DFT results

Task: estimate the r2SCAN-D4/SMD//B3LYP-D4 result for the aqueous cleavage of the Si-O bond of Si(CH3)3-OSi(OH)3 (a cluster model of a silylated oxide or low-k film) by NH2OH (by its O) (3 further explicit waters, etchant at 1 mol/L, direct path with no adduct) (remark: this method missed its lab check; the change with temperature is unreliable; a lower path may exist).
Answer: base-10 logarithm of the per-bond Eyring rate in s⁻¹ at 80 °C and an etchant concentration of 1 mol L⁻¹ -5.8

Q: What does transition-state theory on rev-vdW-DF2//r2SCAN+rVV10 give for bis(ethylcyclopentadienyl)ruthenium adsorbed on a full inhibitor layer of trimethoxy(propyl)silane (bound by Si(nPr)(OMe)3 + H* → SiC5H13O2* + CH4O; 2.0 per nm²), less one molecule per cell, on amorphous WO3 with 4.1 OH per nm² (a model of tungsten's native oxide) (1.46 nm² cell) (remark: not checked against measurements; one patch of a glass that a learned potential made; with estimated vibrations)?
A: The molecular desorption activation energy from the local Arrhenius slope at 250 °C is 0.88 eV, the decadic logarithm of the molecular desorption rate constant in s⁻¹ at 150 °C is 7.7, the decadic logarithm of the molecular desorption rate constant in s⁻¹ at 250 °C is 9.7 and the decadic logarithm of the molecular desorption rate constant in s⁻¹ at 350 °C is 11.1.